## glassy InGaZnO4, O atom (bonded to 2 In and 2 Zn; 3.80 Å from the defect) at interstitial H (charge +1; as a hydroxyl; nearest metals Ga at 2.6 Å, In at 2.6 Å, Zn at 2.6 Å, Zn at 2.9 Å and Ga at 3.2 Å)
LAK on r2SCAN geometries results
remark: such values missed their lab check; a learned potential made the glass; includes a lasting rearrangement of the glass
¹⁷O QCC (C_Q): -2.83 MHz